Relaxed structures from a DFT study of Cr on Al's site at the 1/2⟨110⟩ 60° dislocation in Al (Fm-3m)

They can include metastable forms and reference structures, such as a clean host or a free molecule. Learned potentials proposed many of the starting structures, and made any amorphous part.

The defect in the dipole's cell (Al629Cr), relaxed in PBEsol with the first 423 atoms held:
630
Lattice="43.3893 0 -0.7098 1.2841 27.7781 0.7352 0 0 8.5178" pbc="T T T"
Al 42.283 10.453 -0.291
Al 39.009 12.646 -0.262
Al 27.617 3.15 -0.191
Al 22.583 3.271 -0.233
Al 24.313 5.518 -0.17
Al 40.767 8.048 -0.192
Al 37.442 10.248 -0.186
Al 36.067 0.99 -0.058
Al 32.639 3.179 -0.118
Al 37.671 3.33 -0.068
Al 29.294 5.449 -0.14
Al 34.268 5.519 -0.109
Al 39.254 5.678 -0.104
Al 26.018 7.792 -0.125
Al 30.944 7.769 -0.119
Al 21.109 7.94 -0.125
Al 35.867 7.873 -0.133
Al 41.154 1.187 -0.003
Al 42.734 3.523 -0.03
Al 2.209 8.272 0.344
Al 3.698 10.674 0.251
Al 0.896 5.864 0.652
Al 2.873 1.386 0.794
Al 4.491 3.717 0.83
Al 39.265 24.295 0.781
Al 44.328 24.488 0.819
Al 40.845 26.63 0.753
Al 41.233 19.77 0.943
Al 42.745 22.14 0.854
Al 8.019 1.49 0.991
Al 42.991 15.171 1.014
Al 39.718 17.365 1.043
Al 18.273 1.177 1.109
Al 13.153 1.408 1.09
Al 9.747 3.768 1.118
Al 6.125 5.994 1.135
Al 41.42 12.756 1.096
Al 38.171 14.949 1.142
Al 25.104 3.194 1.203
Al 20.053 3.373 1.179
Al 14.944 3.61 1.175
Al 21.814 5.596 1.242
Al 43.195 8.152 1.166
Al 39.868 10.345 1.187
Al 36.594 12.546 1.214
Al 33.527 0.907 1.316
Al 30.129 3.143 1.265
Al 35.153 3.246 1.332
Al 26.805 5.466 1.262
Al 31.78 5.468 1.298
Al 36.758 5.592 1.316
Al 16.768 5.804 1.251
Al 41.759 5.77 1.322
Al 11.492 6.012 1.274
Al 28.48 7.762 1.299
Al 33.406 7.808 1.298
Al 23.559 7.853 1.292
Al 18.676 8.045 1.302
Al 38.322 7.954 1.264
Al 13.914 8.303 1.338
Al 35.008 10.167 1.269
Al 38.609 1.086 1.392
Al 40.196 3.424 1.367
Al 9.278 8.399 1.398
Al 15.6 10.571 1.396
Al 17.28 12.84 1.433
Al 10.841 10.766 1.463
Al 12.485 13.056 1.479
Al 14.131 15.335 1.505
Al 9.285 15.421 1.545
Al 15.8 17.611 1.541
Al 2.543 26.828 1.519
Al 4.59 8.361 1.597
Al 6.091 10.733 1.584
Al 7.673 13.087 1.55
Al 4.438 15.35 1.617
Al 1.169 17.57 1.647
Al 6.042 17.709 1.586
Al 10.927 17.733 1.557
Al 2.744 19.945 1.594
Al 12.593 20.028 1.586
Al 7.667 20.05 1.58
Al 4.342 22.299 1.57
Al 14.298 22.302 1.631
Al 9.317 22.37 1.6
Al 5.97 24.639 1.578
Al 7.621 26.969 1.622
Al 2.851 12.971 1.67
Al 16.026 24.549 1.694
Al 10.992 24.67 1.651
Al 12.698 26.944 1.728
Al 1.298 10.569 1.763
Al 17.784 26.762 1.766
Al 1.9 3.621 2.147
Al 38.295 26.529 2.14
Al 0.314 1.288 2.159
Al 3.465 5.945 2.217
Al 41.802 24.394 2.223
Al 43.389 26.731 2.198
Al 5.437 1.463 2.298
Al 43.678 19.864 2.326
Al 40.24 22.048 2.268
Al 7.12 3.751 2.441
Al 43.83 12.869 2.449
Al 42.132 17.473 2.403
Al 38.805 19.665 2.425
Al 15.714 1.298 2.523
Al 10.59 1.477 2.476
Al 42.283 10.453 2.548
Al 40.58 15.061 2.495
Al 27.617 3.15 2.649
Al 22.583 3.271 2.606
Al 17.508 3.488 2.596
Al 12.357 3.721 2.583
Al 40.767 8.048 2.648
Al 39.009 12.646 2.577
Al 32.639 3.179 2.722
Al 29.294 5.449 2.7
Al 24.312 5.518 2.669
Al 34.268 5.519 2.73
Al 19.304 5.694 2.663
Al 39.254 5.678 2.736
Al 14.176 5.92 2.684
Al 8.78 6.023 2.666
Al 26.018 7.792 2.714
Al 30.943 7.769 2.72
Al 21.109 7.94 2.714
Al 35.867 7.873 2.706
Al 16.274 8.166 2.736
Al 37.442 10.248 2.653
Al 36.067 0.99 2.781
Al 41.154 1.187 2.837
Al 37.671 3.33 2.771
Al 42.734 3.523 2.809
Al 11.592 8.408 2.785
Al 17.988 10.436 2.791
Al 13.221 10.698 2.846
Al 6.946 8.365 2.88
Al 8.466 10.761 2.934
Al 14.886 12.964 2.875
Al 10.078 13.096 2.929
Al 11.711 15.399 2.942
Al 5.264 13.044 3.023
Al 6.861 15.402 2.995
Al 3.602 17.651 3.031
Al 8.484 17.739 2.988
Al 13.367 17.689 2.969
Al 5.204 20.01 3.003
Al 15.051 19.967 3.008
Al 10.131 20.057 3.002
Al 1.852 22.226 2.984
Al 6.83 22.35 3.002
Al 11.806 22.353 3.037
Al 3.457 24.572 2.968
Al 8.481 24.676 3.034
Al 5.082 26.911 2.983
Al 3.698 10.674 3.091
Al 2.017 15.271 3.087
Al 13.506 24.626 3.097
Al 10.161 26.978 3.105
Al 2.209 8.272 3.184
Al 15.237 26.868 3.173
Al 0.896 5.864 3.491
Al 2.873 1.386 3.633
Al 39.265 24.295 3.62
Al 40.845 26.63 3.592
Al 4.491 3.717 3.669
Al 42.745 22.14 3.694
Al 44.328 24.488 3.658
Al 8.019 1.49 3.83
Al 41.233 19.77 3.782
Al 18.273 1.177 3.948
Al 13.153 1.408 3.929
Al 41.42 12.756 3.935
Al 42.991 15.171 3.853
Al 39.718 17.365 3.882
Al 25.104 3.194 4.042
Al 20.053 3.373 4.018
Al 14.944 3.61 4.014
Al 9.747 3.768 3.958
Al 6.125 5.994 3.974
Al 43.195 8.152 4.005
Al 39.868 10.345 4.027
Al 38.171 14.949 3.981
Al 30.129 3.143 4.105
Al 26.805 5.466 4.102
Al 31.78 5.468 4.137
Al 21.814 5.596 4.082
Al 16.768 5.804 4.09
Al 11.492 6.012 4.114
Al 28.48 7.762 4.138
Al 33.406 7.808 4.137
Al 23.559 7.853 4.131
Al 18.676 8.045 4.142
Al 38.322 7.954 4.104
Al 35.008 10.167 4.108
Al 36.594 12.546 4.053
Al 33.527 0.907 4.155
Al 38.609 1.086 4.231
Al 35.153 3.246 4.171
Al 40.196 3.424 4.206
Al 36.758 5.592 4.155
Al 41.759 5.77 4.161
Al 13.914 8.303 4.177
Al 9.278 8.399 4.238
Al 15.6 10.571 4.235
Al 10.841 10.766 4.302
Al 17.28 12.84 4.272
Al 12.485 13.056 4.318
Al 14.131 15.335 4.344
Al 4.59 8.361 4.436
Al 6.091 10.733 4.423
Al 7.673 13.087 4.389
Al 9.285 15.421 4.384
Al 15.8 17.611 4.38
Al 6.042 17.709 4.425
Al 10.927 17.733 4.397
Al 2.744 19.945 4.433
Al 12.593 20.028 4.425
Al 7.667 20.05 4.419
Al 4.342 22.299 4.409
Al 9.317 22.37 4.44
Al 5.97 24.639 4.417
Al 2.543 26.828 4.358
Al 2.851 12.971 4.509
Al 4.438 15.35 4.456
Al 1.169 17.57 4.487
Al 14.298 22.302 4.47
Al 16.026 24.549 4.533
Al 10.992 24.67 4.49
Al 7.621 26.969 4.461
Al 1.298 10.569 4.602
Al 17.784 26.762 4.605
Al 12.698 26.944 4.567
Al 0.314 1.288 4.998
Al 1.9 3.621 4.986
Al 38.295 26.529 4.98
Al 43.389 26.731 5.037
Al 5.437 1.463 5.137
Al 3.465 5.945 5.056
Al 40.24 22.048 5.107
Al 41.802 24.394 5.062
Al 42.132 17.473 5.243
Al 43.678 19.864 5.165
Al 10.59 1.477 5.316
Al 7.12 3.751 5.281
Al 43.83 12.869 5.289
Al 40.58 15.061 5.334
Al 38.805 19.665 5.265
Al 15.714 1.298 5.362
Al 22.583 3.271 5.445
Al 17.508 3.488 5.436
Al 12.357 3.721 5.422
Al 42.283 10.453 5.387
Al 39.009 12.646 5.417
Al 27.617 3.15 5.488
Al 29.294 5.449 5.539
Al 24.312 5.518 5.508
Al 19.304 5.694 5.502
Al 14.176 5.92 5.523
Al 8.78 6.023 5.506
Al 35.867 7.873 5.545
Al 40.767 8.048 5.487
Al 37.442 10.248 5.493
Al 36.067 0.99 5.62
Al 32.639 3.179 5.561
Al 37.671 3.33 5.61
Al 42.734 3.523 5.648
Al 34.268 5.519 5.57
Al 39.254 5.678 5.575
Al 26.018 7.792 5.553
Al 30.944 7.769 5.56
Al 21.109 7.94 5.553
Al 16.274 8.166 5.576
Al 11.592 8.408 5.624
Al 17.988 10.436 5.63
Al 41.154 1.187 5.676
Al 6.946 8.365 5.72
Al 13.221 10.698 5.685
Al 14.886 12.964 5.714
Al 8.466 10.761 5.773
Al 10.078 13.096 5.768
Al 6.861 15.402 5.835
Al 11.711 15.399 5.781
Al 8.484 17.739 5.827
Al 13.367 17.689 5.809
Al 5.204 20.01 5.842
Al 15.051 19.967 5.847
Al 10.131 20.057 5.841
Al 1.852 22.226 5.823
Al 6.83 22.35 5.841
Al 3.457 24.572 5.807
Al 5.082 26.911 5.823
Al 3.698 10.674 5.93
Al 5.264 13.044 5.863
Al 2.017 15.271 5.926
Al 3.602 17.651 5.871
Al 11.806 22.353 5.877
Al 13.506 24.626 5.936
Al 8.481 24.676 5.873
Al 10.161 26.978 5.945
Al 2.209 8.272 6.023
Al 15.237 26.868 6.012
Al 0.896 5.864 6.33
Al 40.845 26.63 6.432
Al 2.873 1.386 6.472
Al 4.491 3.717 6.508
Al 42.745 22.14 6.533
Al 39.265 24.295 6.459
Al 44.328 24.488 6.497
Al 41.233 19.77 6.622
Al 8.019 1.49 6.669
Al 42.991 15.171 6.692
Al 39.718 17.365 6.722
Al 18.273 1.177 6.787
Al 13.153 1.408 6.769
Al 9.747 3.768 6.797
Al 6.125 5.994 6.814
Al 43.195 8.152 6.845
Al 41.42 12.756 6.775
Al 38.171 14.949 6.82
Al 30.129 3.143 6.944
Al 25.104 3.194 6.882
Al 20.053 3.373 6.858
Al 14.944 3.61 6.853
Al 26.805 5.466 6.941
Al 21.814 5.596 6.921
Al 16.768 5.804 6.929
Al 38.322 7.954 6.943
Al 35.008 10.167 6.948
Al 39.868 10.345 6.866
Al 36.594 12.546 6.893
Al 33.527 0.907 6.995
Al 35.153 3.246 7.01
Al 40.196 3.424 7.046
Al 31.78 5.468 6.976
Al 36.758 5.592 6.995
Al 41.759 5.77 7
Al 11.493 6.012 6.953
Al 28.48 7.762 6.977
Al 33.406 7.808 6.976
Al 23.559 7.853 6.971
Al 18.676 8.045 6.981
Al 13.914 8.303 7.016
Al 38.609 1.086 7.071
Al 9.278 8.399 7.077
Al 15.6 10.571 7.074
Al 10.841 10.766 7.142
Al 17.28 12.84 7.112
Al 7.673 13.087 7.228
Al 12.485 13.056 7.157
Al 14.131 15.335 7.183
Al 9.285 15.421 7.223
Al 15.8 17.611 7.219
Al 10.927 17.733 7.236
Al 4.342 22.299 7.248
Al 2.543 26.828 7.197
Al 4.59 8.361 7.275
Al 6.091 10.733 7.262
Al 2.851 12.971 7.348
Al 4.438 15.35 7.295
Al 1.169 17.57 7.326
Al 6.042 17.709 7.265
Al 2.744 19.945 7.273
Al 12.593 20.028 7.264
Al 7.667 20.05 7.258
Al 14.298 22.302 7.31
Al 9.317 22.37 7.279
Al 5.97 24.639 7.256
Al 10.992 24.67 7.33
Al 7.621 26.969 7.301
Al 1.298 10.569 7.442
Al 16.026 24.549 7.372
Al 17.784 26.762 7.445
Al 12.698 26.944 7.406
Al 0.314 1.288 7.838
Al 1.9 3.621 7.826
Al 38.295 26.529 7.819
Al 3.465 5.945 7.895
Al 40.24 22.048 7.947
Al 41.802 24.394 7.901
Al 43.389 26.731 7.876
Al 5.437 1.463 7.977
Al 43.678 19.864 8.005
Al 7.12 3.751 8.12
Al 43.83 12.869 8.128
Al 42.132 17.473 8.082
Al 38.805 19.665 8.104
Al 15.714 1.298 8.202
Al 10.59 1.477 8.155
Al 40.58 15.061 8.174
Al 17.508 3.488 8.275
Al 12.357 3.721 8.262
Al 19.304 5.694 8.341
Al 8.78 6.023 8.345
Al 14.176 5.92 8.362
Al 16.274 8.166 8.415
Al 11.592 8.408 8.464
Al 17.988 10.436 8.47
Al 13.221 10.698 8.524
Al 6.946 8.365 8.559
Al 8.466 10.761 8.613
Al 14.886 12.964 8.553
Al 10.078 13.096 8.607
Al 11.711 15.399 8.621
Al 13.367 17.689 8.648
Al 3.457 24.572 8.647
Al 5.264 13.044 8.702
Al 6.861 15.402 8.674
Al 3.602 17.651 8.71
Al 8.484 17.739 8.667
Al 5.204 20.01 8.681
Al 15.051 19.967 8.687
Al 10.131 20.057 8.68
Al 1.852 22.226 8.663
Al 6.83 22.35 8.681
Al 11.806 22.353 8.716
Al 8.481 24.676 8.713
Al 5.082 26.911 8.662
Al 2.017 15.271 8.766
Al 13.506 24.626 8.776
Al 10.161 26.978 8.784
Al 15.237 26.868 8.852
Al 25.914 0.866 -0.268
Al 20.832 1.058 -0.305
Al 30.977 0.844 -0.157
Al 34.175 12.467 -0.156
Al 27.683 10.09 -0.099
Al 32.569 10.11 -0.124
Al 22.815 10.217 -0.08
Al 29.322 12.404 -0.084
Al 30.953 14.726 -0.091
Al 24.49 12.497 -0.046
Al 26.135 14.814 -0.02
Al 28.827 23.987 0.316
Al 23.651 24.218 0.291
Al 32.508 21.827 0.373
Al 25.469 26.385 0.37
Al 30.57 26.31 0.475
Al 34.116 24.107 0.645
Al 35.738 26.434 0.67
Al 37.713 21.955 0.813
Al 23.382 0.942 1.129
Al 36.394 19.55 1.11
Al 28.443 0.833 1.199
Al 34.907 17.15 1.212
Al 25.245 10.132 1.331
Al 30.126 10.084 1.312
Al 31.745 12.421 1.308
Al 33.352 14.774 1.277
Al 30.119 17.08 1.349
Al 20.392 10.316 1.354
Al 26.904 12.427 1.354
Al 22.072 12.589 1.392
Al 28.536 14.737 1.362
Al 23.72 14.848 1.428
Al 27.02 19.313 1.418
Al 31.608 19.454 1.405
Al 18.943 15.121 1.468
Al 25.373 17.089 1.474
Al 20.635 17.401 1.509
Al 22.388 19.673 1.554
Al 17.51 19.882 1.586
Al 29.822 21.773 1.623
Al 24.423 21.881 1.598
Al 19.302 22.126 1.638
Al 26.261 24.037 1.719
Al 21.1 24.338 1.704
Al 28.013 26.319 1.818
Al 22.903 26.521 1.776
Al 31.481 24.055 1.876
Al 33.164 26.354 2.014
Al 35.141 21.872 2.094
Al 36.709 24.198 2.155
Al 20.83 1.06 2.534
Al 37.313 17.251 2.535
Al 25.914 0.863 2.573
Al 35.761 14.85 2.629
Al 30.981 0.846 2.683
Al 27.684 10.094 2.744
Al 32.568 10.11 2.714
Al 34.173 12.469 2.682
Al 30.934 14.749 2.747
Al 32.497 17.094 2.708
Al 33.989 19.459 2.695
Al 22.813 10.211 2.76
Al 29.323 12.411 2.755
Al 24.483 12.485 2.797
Al 19.675 12.715 2.833
Al 26.129 14.749 2.827
Al 27.751 17.059 2.85
Al 21.334 14.992 2.872
Al 16.546 15.236 2.908
Al 23.009 17.258 2.909
Al 18.228 17.512 2.948
Al 29.264 19.422 2.904
Al 24.765 19.503 2.946
Al 19.964 19.781 2.996
Al 27.115 21.689 2.986
Al 21.84 22.019 3.048
Al 16.792 22.224 3.058
Al 23.678 24.2 3.122
Al 18.557 24.447 3.121
Al 32.475 21.816 3.205
Al 28.838 24.011 3.156
Al 25.471 26.379 3.214
Al 20.34 26.647 3.189
Al 30.573 26.306 3.314
Al 34.115 24.099 3.484
Al 35.733 26.431 3.508
Al 37.715 21.953 3.651
Al 36.392 19.546 3.947
Al 28.442 0.831 4.037
Al 23.382 0.942 3.971
Al 34.905 17.149 4.042
Al 31.747 12.421 4.142
Al 33.347 14.777 4.114
Al 25.246 10.13 4.172
Al 30.125 10.082 4.152
Al 20.393 10.318 4.192
Al 26.904 12.42 4.203
Al 22.073 12.591 4.237
Al 28.539 14.728 4.216
Al 30.111 17.081 4.226
Al 23.721 14.849 4.27
Al 18.944 15.121 4.311
Al 25.377 17.094 4.284
Al 31.611 19.448 4.26
Al 20.638 17.403 4.354
Al 27.009 19.348 4.429
Al 22.393 19.676 4.411
Al 17.51 19.882 4.425
Al 24.408 21.885 4.443
Al 29.82 21.777 4.459
Al 19.304 22.127 4.474
Al 21.096 24.342 4.538
Al 26.264 24.013 4.57
Al 22.903 26.523 4.609
Al 31.474 24.045 4.721
Al 28.011 26.307 4.663
Al 35.151 21.87 4.928
Al 33.164 26.351 4.85
Al 36.711 24.197 4.994
Al 25.914 0.861 5.414
Al 20.833 1.058 5.373
Al 37.31 17.252 5.372
Al 30.976 0.841 5.52
Al 34.175 12.467 5.521
Al 35.763 14.849 5.468
Al 32.524 17.079 5.542
Al 33.999 19.455 5.529
Al 27.684 10.087 5.585
Al 32.569 10.109 5.553
Al 22.817 10.216 5.6
Al 29.324 12.398 5.599
Al 24.491 12.492 5.64
Al 30.951 14.725 5.587
Al 19.676 12.718 5.673
Al 26.138 14.806 5.67
Al 21.341 15.001 5.715
Al 16.542 15.235 5.747
Al 27.766 17.121 5.742
Al 23.046 17.283 5.748
Al 18.227 17.512 5.789
Al 29.25 19.475 5.818
Al 19.959 19.781 5.834
Al 24.797 19.572 5.856
Al 27.085 21.634 5.895
Al 21.813 22.038 5.888
Al 16.794 22.223 5.897
Al 32.544 21.832 6.044
Al 28.817 23.973 6.004
Al 23.649 24.22 5.957
Al 18.552 24.452 5.959
Al 20.335 26.65 6.028
Al 25.474 26.375 6.051
Al 30.567 26.302 6.15
Al 34.133 24.113 6.32
Al 35.742 26.437 6.347
Al 37.713 21.955 6.491
Al 23.381 0.942 6.808
Al 36.392 19.55 6.786
Al 28.44 0.83 6.877
Al 34.911 17.145 6.885
Al 25.248 10.134 7.009
Al 30.128 10.078 6.991
Al 20.393 10.319 7.032
Al 31.751 12.418 6.985
Al 26.905 12.45 7.038
Al 33.362 14.768 6.954
Al 30.18 17.042 7.035
Al 22.077 12.601 7.074
Al 28.544 14.754 7.051
Al 23.738 14.88 7.107
Al 18.945 15.124 7.149
Al 25.422 17.217 7.14
Al 31.64 19.45 7.086
Al 20.65 17.406 7.19
Cr 27.028 19.319 7.179
Al 22.381 19.691 7.243
Al 17.508 19.881 7.265
Al 29.945 21.82 7.315
Al 24.367 21.929 7.295
Al 19.297 22.13 7.316
Al 26.25 24.024 7.401
Al 21.085 24.348 7.381
Al 28.013 26.299 7.499
Al 22.897 26.525 7.45
Al 31.523 24.082 7.563
Al 33.178 26.364 7.69
Al 35.143 21.872 7.771
Al 36.705 24.197 7.834
Al 37.31 17.252 8.213
Al 35.764 14.849 8.31
Al 32.529 17.077 8.391
Al 33.998 19.459 8.376
Al 19.675 12.718 8.512
Al 21.339 15 8.545
Al 27.769 17.115 8.472
Al 29.259 19.453 8.506
Al 16.542 15.236 8.586
Al 23.041 17.281 8.587
Al 18.227 17.511 8.625
Al 24.798 19.545 8.572
Al 27.087 21.635 8.611
Al 19.957 19.781 8.674
Al 21.813 22.033 8.733
Al 16.794 22.223 8.737
Al 18.553 24.45 8.799
Al 20.336 26.648 8.87
